First-principles data

Co₉MoWTa (R3m), Zr at the Ta position (ZrTa), substituted fraction x = 1/4; r²SCAN; ΔE_sub: 0.31 eV